At the r²SCAN+D3(BJ) level, a 2D sheet of TiS₂I₂ shows an ionization energy of 6.07 eV.

At the DFT-PBEsol level, Ba₂Au₂Sn(010) surface [Immm] (6.4 Å slab) shows an ionization energy of 2.99 eV.

According to DFT (LDA), a 2D sheet of ZrS₂IBr [P1̄] (number of layers: 2) has an ionization energy of 5.99 eV.

At the DFT-HSE06 level, a 2D sheet of TiMnS₄ [P2/m] (1 ML) shows an ionization energy of 6.01 eV.